First-principles data

1. clean C54 TiSi2(001) surface, O atom (bonded to C, and to Ti of the surface) of intact adsorbed hexafluoroacetylacetone (enol), 0.64 nm⁻² coverage: r2SCAN ΔSCF on r2SCAN+rVV10 geometries (remark: not checked against measurements; the thin slab distorts; the surface is metastable, as it has a lower form) core-level O 1s binding-energy shift (relative to O bonded to C in gaseous Hhfac, after adding the adsorbate-free surface's work function) -3.39 eV, initial-state part of the O 1s shift (relative to O bonded to C in gaseous Hhfac, after adding the adsorbate-free surface's work function) -0.94 eV, final-state (screening) part of the O 1s shift (relative to O bonded to C in gaseous Hhfac, after adding the adsorbate-free surface's work function) -2.45 eV
2. amorphous In-Zn-O with In:Zn = 1:3, O atom (neighbours Zn at 1.97 Å (which has 4 O), Zn at 2.00 Å (4 O), Zn at 2.02 Å (5 O), In at 2.11 Å (6 O)), quenched, defect-free, sample ID 1: HSE06 ΔSCF on r2SCAN geometries (remark: not checked against measurements; a learned potential made the glass) O 1s BE shift vs. mean O BE of the defect-free film 0.06 eV
3. a-InGaZnO4 (cooling rate 3 K/ps), O atom (neighbours Ga at 1.81 Å (which has 4 O), Ga at 1.84 Å (4 O), Zn at 1.92 Å (4 O)), quenched, defect-free, sample ID 4: r2SCAN ΔSCF (remark: not checked against measurements; a learned potential made the glass) O 1s BE shift vs. mean O BE of the defect-free film 0.13 eV
4. Si(100)-(2×1), with one OH and one H on each dimer, and every OH on the same side of the row, O atom (in Cl2MoO2; bonded to Mo, and to Si of the surface) of reacted MoO2Cl2 (inserted into a surface Si-Si bond), coverage 0.85 per nm²: r2SCAN ΔSCF on r2SCAN+rVV10 geometries (remark: not checked against measurements; other products may be lower; less sure, as electrons probably drifted into a level that the hole pulls down) E_B(O 1s) − E_B(O 1s, O bonded to Mo in MoO2Cl2 gas) -2.79 eV, core-hole screening part of the O 1s CLS relative to O bonded to Mo in an isolated MoO2Cl2 molecule -2.23 eV
5. glassy Ga2O3, O atom (neighbours Ga at 1.95 Å (which has 4 O), Ga at 1.95 Å (3 O), Ga at 1.96 Å (5 O); 2.04 Å from the defect) at an O vacancy holding one H (charge -1; as H on metal; the missing O was bonded to 3 Ga; nearest metals Ga at 1.7 Å, Ga at 1.8 Å, Ga at 2.5 Å, Ga at 3.0 Å and Ga at 3.7 Å): LAK ΔSCF on r2SCAN geometries (remark: not checked against measurements; a learned potential made the glass; metals trap two of the electrons, and in HSE06 such forms are almost never as stable as charge +1; without the cell's charged background, about 0.2 eV higher per unit of positive charge) O 1s BE shift vs. mean O BE of the defect-free film -0.39 eV
6. amorphous multicomponent oxide with In, Ga and Zn cations in a mole ratio of 1:1:4, O atom (neighbours Zn at 1.96 Å (which has 4 O), Zn at 1.97 Å (4 O), Zn at 2.01 Å (4 O), In at 2.22 Å (6 O)), quenched, defect-free, sample ID 1: LAK ΔSCF on r2SCAN geometries (remark: not checked against measurements; a learned potential made the glass) O 1s BE shift vs. mean O BE of the defect-free film -0.33 eV
7. monoclinic HfO2(010) between TiN(001) electrodes with 3.7 more O per nm², O atom (bonded to 1 Ti at 1.97 Å and 3 Hf at 2.10 to 2.82 Å; 3.1 Å from the defect's centre; 2.1 Å into the monoclinic HfO2(010) from the electrode's outer plane) at an N vacancy (in the electrode's outer plane) in a stack: LAK ΔSCF on r2SCAN geometries (remark: atoms' shifts narrowly missed their lab check; one small model of the interface; the shift's zero is unsure by a few tenths of an eV) O 1s core-level binding-energy shift ΔE_B from the mean peak position 3 to 5.5 Å from the metal in monoclinic HfO2(010) with the defect absent -0.37 eV
8. alpha-quartz silica, Ag_Si center, charge -1, atom: O with 1 Si at 1.60 Å and 1 Ag at 1.97 Å, 2.0 Å from the defect: r2SCAN ΔSCF (remark: such values missed their lab check) ΔBE(O 1s) vs. defect-free bulk -2.92 eV, O 1s BE shift due to initial-state effects, relative to the perfect lattice -1.61 eV, screening contribution to the O 1s binding-energy shift with respect to the pristine crystal -1.31 eV
9. amorphous multicomponent oxide with In, Ga and Zn cations in a mole ratio of 5:1:6, O atom (neighbours Zn at 2.05 Å (which has 5 O), In at 2.12 Å (5 O), In at 2.17 Å (5 O), Zn at 2.19 Å (4 O); 2.44 Å from the defect) at an O vacancy holding two H (charge 0; as two H on metals; the missing O was bonded to 1 In and 3 Zn; nearest metals Zn at 1.9 Å, Zn at 1.9 Å, In at 2.1 Å, Zn at 2.2 Å and In at 3.6 Å): LAK ΔSCF on r2SCAN geometries (remark: not checked against measurements; a learned potential made the glass) O 1s BE shift vs. mean O BE of the defect-free film -0.06 eV
10. HfO2/SiO2 on Si(001) (model 2), O atom (bonded to 2 Si at 1.61 to 1.72 Å with an angle of 159°; 1.7 Å from the defect's centre; 0.1 Å into the amorphous SiO2 from the Si/SiO2 interface at the channel's upper face) at a Si dangling bond (backed by two Si and one O) (charge -1; 0.2 Å into the Si from the Si/SiO2 interface at the channel's upper face) in a stack: PBEsol ΔSCF on HSE06 geometries (remark: atoms' shifts narrowly missed their lab check; one small model of the interface) O 1s core-level shift relative to the mean binding energy inside the defect-free amorphous SiO2 on the channel's upper face -2.07 eV, initial-state part of the O 1s shift (relative to the mean line inside the amorphous SiO2 on the channel's upper face without the defect) -0.85 eV, final-state (screening) part of the O 1s shift (relative to the mean line inside the amorphous SiO2 on the channel's upper face without the defect) -1.22 eV
11. amorphous Ga-Zn-O with Ga:Zn = 1:5, O atom (neighbours Ga at 1.83 Å (which has 4 O), Zn at 1.95 Å (4 O), Zn at 2.04 Å (4 O), Zn at 2.10 Å (5 O)), quenched, defect-free, sample ID 2: r2SCAN ΔSCF (remark: not checked against measurements; a learned potential made the glass) O 1s BE shift vs. mean O BE of the defect-free film 0.12 eV
12. clean (111) surface of copper, O atom (bonded to S, and to 2 Cu of the surface) of intact adsorbed SO2, 1.14 nm⁻² coverage: PBEsol ΔSCF on r2SCAN+rVV10 geometries (remark: not checked against measurements) O 1s CLS vs. S-bonded O in gas-phase SO2 (WF of the adsorbate-free surface added) -4.51 eV
13. bare hexagonal La2O3(0001), O atom (in ClMoO2; bonded to Mo, and to La of the surface; one of 2 alike) of the adsorbed product of the step MoO2Cl2 → MoO2Cl* + Cl*, coverage 0.83 per nm²: HSE06 ΔSCF on r2SCAN+rVV10 geometries (remark: its lab check passed, but had no case like this; the substrate's O line converged slowly; the product may have lower forms; a little less sure, as it converged slowly) binding energy offset of the oxygen 1s photoemission peak from the substrate's own peak 1.25 eV
14. hydroxylated monoclinic HfO2 (-111) facet with 2.3 terminal OH and 2.3 μ-OH groups per nm², O atom (in C6H18HfN3O3; bonded to H and O; donating an H bond to O) of the adsorbed product of the step O-Hf(NMe2)3* + O3 → O-Hf(NMe2)2(NMeCH2-OOOH)* (earlier: Hf(NMe2)4 binds at O-H and loses NMe2 as HNMe2), 0.76 nm⁻² coverage: r2SCAN ΔSCF on r2SCAN+rVV10 geometries (remark: not checked against measurements; the product may have lower forms; less sure, as electrons probably drifted into a level that the hole pulls down) O 1s CLS vs. O-bonded O in gas-phase O3 -3.23 eV, final-state contribution to the O 1s core-level shift relative to O bonded to O in gas-phase O3 -2.08 eV
15. a-Al2O3/bixbyite In2O3(001), O atom (bonded to 4 Al at 1.78 to 2.11 Å; 5.4 Å into the amorphous Al2O3 from the interface) in a stack: r2SCAN ΔSCF on HSE06 geometries (remark: atoms' shifts narrowly missed their lab check; one small model of the interface; includes this model's interface dipole) core-level O 1s binding-energy shift (relative to the mean line inside the bixbyite In2O3) 0.95 eV
16. clean TiN(100), O atom (in OH; bonded to H, and to Ti of the surface; donating an H bond to O; one of 2 alike) of reacted H2O2 (split into 2 × OH (on Ti)), 0.86 nm⁻² coverage: r2SCAN ΔSCF on r2SCAN+rVV10 geometries (remark: not checked against measurements; other products may be lower) O 1s CLS (ref. O bonded to H and O in gaseous H2O2, work function of the adsorbate-free surface added) -7.57 eV, initial-state part of the O 1s shift (relative to O bonded to H and O in gaseous H2O2, after adding the adsorbate-free surface's work function) -3.48 eV, final-state (screening) part of the O 1s shift (relative to O bonded to H and O in gaseous H2O2, after adding the adsorbate-free surface's work function) -4.09 eV
17. amorphous In-Ga oxide (In:Ga = 1:1), O atom (neighbours Ga at 1.81 Å (which has 4 O), In at 2.11 Å (5 O), In at 2.16 Å (5 O); 2.61 Å from the defect) at an O vacancy holding one H (charge +1; as H on metal; the missing O was bonded to 1 In and 3 Ga; nearest metals Ga at 1.8 Å, In at 2.0 Å, Ga at 2.5 Å, Ga at 2.7 Å and Ga at 3.0 Å): r2SCAN ΔSCF (remark: not checked against measurements; a learned potential made the glass; without the cell's charged background, about 0.2 eV higher per unit of positive charge) O 1s BE shift vs. mean O BE of the defect-free film 0.00 eV
18. bare NiAl(110), O atom (bonded to C, and to 2 Al of the surface) of intact adsorbed HCHO, coverage 1.08 per nm²: RPBE ΔSCF on r2SCAN+rVV10 geometries (remark: not checked against measurements) O 1s CLS vs. C-bonded O in gas-phase HCHO (WF of the adsorbate-free surface added) -3.63 eV
19. amorphous multicomponent oxide with In, Ga and Zn cations in a mole ratio of 1:4:1, O atom (neighbours Ga at 1.82 Å (which has 3 O), Ga at 1.84 Å (4 O); 2.78 Å from the defect) at an O vacancy (charge 0; the missing O was bonded to 1 In and 2 Ga; nearest metals Ga at 1.6 Å, Ga at 1.7 Å, In at 2.0 Å, Ga at 3.0 Å and Ga at 3.3 Å): r2SCAN ΔSCF (remark: not checked against measurements; a learned potential made the glass) O 1s BE shift vs. mean O BE of the defect-free film -0.46 eV
20. amorphous multicomponent oxide with In, Ga and Zn cations in a mole ratio of 2:1:1, O atom (neighbours Zn at 1.92 Å (which has 4 O), In at 2.03 Å (6 O), In at 2.13 Å (6 O); 3.4 Å from the defect) at an O vacancy (charge 0; the missing O was bonded to 2 In and 2 Zn; nearest metals In at 1.3 Å, In at 1.8 Å, Zn at 2.3 Å, Zn at 2.7 Å and Ga at 3.5 Å): r2SCAN ΔSCF (remark: not checked against measurements; a learned potential made the glass; includes a lasting rearrangement of the glass) O 1s BE shift vs. mean O BE of the defect-free film -0.72 eV
21. amorphous multicomponent oxide with In, Ga and Zn cations in a mole ratio of 1:3:6, O atom (neighbours Ga at 1.86 Å (which has 4 O), Zn at 1.96 Å (4 O), In at 2.15 Å (6 O); 2.49 Å from the defect) at an O vacancy (charge +2; the missing O was bonded to 1 Ga and 3 Zn; nearest metals Zn at 2.1 Å, Ga at 2.3 Å, Zn at 2.5 Å, Zn at 2.6 Å and Zn at 3.1 Å): LAK ΔSCF on r2SCAN geometries (remark: not checked against measurements; a learned potential made the glass; includes a lasting rearrangement of the glass; without the cell's charged background, about 0.2 eV higher per unit of positive charge) O 1s BE shift vs. mean O BE of the defect-free film -0.46 eV
22. SiO2 on Si(110) (model 2), O atom (bonded to 2 Si at 1.61 to 1.62 Å with an angle of 120°; 3.3 Å from the defect's centre; 0.5 Å into the amorphous SiO2 from the interface) at a Si dangling bond (backed by three Si, a centre of the Pb family) (charge -1; 1.8 Å into the Si from the interface) in a stack: PBEsol ΔSCF on HSE06 geometries (remark: atoms' shifts narrowly missed their lab check; one small model of the interface) O 1s chemical shift from the average binding energy in the bulk-like region of the amorphous SiO2 in the absence of the defect -1.56 eV, O 1s ΔBE (initial-state part, ref. mean BE inside a-SiO2 without the defect) -0.64 eV, core-hole screening part of the oxygen 1s XPS peak shift from the mean position inside the defect-free amorphous SiO2 layer -0.92 eV
23. rutile SnO2 (P42/mnm), Ga on Sn's site next to Ta on Sn's site, charge 0, atom: O with 1 Ta at 1.93 Å, 1 Sn at 2.08 Å and 1 Ga at 2.16 Å, 1.9 Å from the defect: r2SCAN ΔSCF (remark: such values missed their lab check) ΔBE(O 1s) vs. defect-free bulk -0.03 eV, O 1s BE shift due to initial-state effects, relative to the perfect lattice 0.14 eV, screening contribution to the O 1s binding-energy shift with respect to the pristine crystal -0.17 eV
24. sapphire (alumina), H_i–Zr_Al pair, charge 0, atom: O with 3 Al at 1.85 to 1.95 Å and 1 Zr at 2.02 Å, 2.0 Å from the defect: PBEsol ΔSCF on r2SCAN geometries (remark: such values missed their lab check) ΔBE(O 1s) vs. defect-free bulk -0.04 eV
25. zincite (zinc oxide), V_O–Li_Zn pair, charge +1, atom: O with 1 Li at 1.87 Å and 3 Zn at 1.93 to 1.95 Å, 1.9 Å from the defect: PBEsol ΔSCF on r2SCAN geometries (remark: such values missed their lab check) ΔBE(O 1s) vs. defect-free bulk -0.17 eV
26. amorphous Ga-Zn-O with Ga:Zn = 1:1, O atom (neighbours Ga at 1.88 Å (which has 4 O), Ga at 1.92 Å (4 O), Ga at 1.98 Å (4 O); 1.92 Å from the defect) at an O vacancy (charge +2; the missing O was bonded to 2 Ga and 2 Zn; nearest metals Ga at 1.8 Å, Ga at 2.4 Å, Zn at 2.5 Å, Zn at 2.8 Å and Zn at 2.8 Å): r2SCAN ΔSCF (remark: not checked against measurements; a learned potential made the glass; includes a lasting rearrangement of the glass; without the cell's charged background, about 0.2 eV higher per unit of positive charge) O 1s BE shift vs. mean O BE of the defect-free film 0.98 eV
27. beta-silicon nitride, O_i–O_N pair, charge -3, on the N site with 3 Si at 1.73 to 1.74 Å, atom: O with 3 Si at 1.72 to 1.82 Å and 1 N at 2.18 Å, part of the defect: r2SCAN ΔSCF (remark: such values missed their lab check) O 1s XPS chemical shift vs. O on the N site (q = +1) -4.82 eV, O 1s initial-state CLS vs. O_N (q = +1) -4.76 eV, O 1s XPS shift due to final-state effects (referenced to oxygen substituting for nitrogen in the +1 charge state) -0.06 eV
28. SiO2-on-Si3N4 structure (model no. 2), O atom (bonded to 2 Si at 1.62 to 1.63 Å with an angle of 128°; 5.8 Å into the amorphous SiO2 from the interface) in a stack: HSE06 ΔSCF (remark: atoms' shifts narrowly missed their lab check; one small model of the interface) ΔBE(O 1s) vs. the amorphous SiO2 interior mean -0.14 eV
29. La2O3 on HfO2 (both amorphous), O atom (bonded to 3 Hf at 1.96 to 2.11 Å; 5.3 Å into the amorphous HfO2 from the interface) in a stack: r2SCAN ΔSCF on HSE06 geometries (remark: atoms' shifts narrowly missed their lab check; one small model of the interface; includes this model's interface dipole) ΔBE(O 1s) vs. the amorphous La2O3 interior mean 1.64 eV
30. amorphous multicomponent oxide with In, Ga and Zn cations in a mole ratio of 2:2:1, O atom (neighbours Ga at 1.78 Å (which has 4 O), Zn at 2.00 Å (5 O), In at 2.08 Å (6 O); 3.02 Å from the defect) at interstitial H (charge -1; as H on metal; nearest metals Ga at 1.6 Å, Ga at 2.4 Å, Zn at 2.5 Å, Zn at 3.0 Å and In at 3.5 Å): HSE06 ΔSCF on r2SCAN geometries (remark: not checked against measurements; a learned potential made the glass; usually not the lowest form at this charge; includes a lasting rearrangement of the glass; without the cell's charged background, about 0.2 eV higher per unit of positive charge) O 1s BE shift vs. mean O BE of the defect-free film -0.59 eV
31. ZrO2 on Al2O3 (both amorphous), O atom (bonded to 3 Zr at 2.08 to 2.25 Å; 5.2 Å from the defect's centre; 4.4 Å into the amorphous ZrO2 from the interface) at an O vacancy (charge +2; 1.7 Å into the amorphous ZrO2 from the interface) in a stack: HSE06 ΔSCF (remark: atoms' shifts narrowly missed their lab check; one small model of the interface; includes a wider rearrangement of the stack) O 1s chemical shift from the average binding energy in the bulk-like region of the amorphous ZrO2 in the absence of the defect 0.52 eV
32. amorphous multicomponent oxide with In, Ga and Zn cations in a mole ratio of 1:1:2, O atom (neighbours Ga at 1.84 Å (which has 4 O), Zn at 2.03 Å (4 O), In at 2.22 Å (5 O), Zn at 2.25 Å (4 O); 3.79 Å from the defect) at an O vacancy holding one H (charge -1; as H on metal; the missing O was bonded to 2 In and 2 Zn; nearest metals Zn at 1.6 Å, In at 1.9 Å, Zn at 2.3 Å, In at 2.8 Å and Zn at 3.5 Å): HSE06 ΔSCF on r2SCAN geometries (remark: not checked against measurements; a learned potential made the glass; metals trap two of the electrons, and in HSE06 such forms are almost never as stable as charge +1; without the cell's charged background, about 0.2 eV higher per unit of positive charge) O 1s BE shift vs. mean O BE of the defect-free film 0.40 eV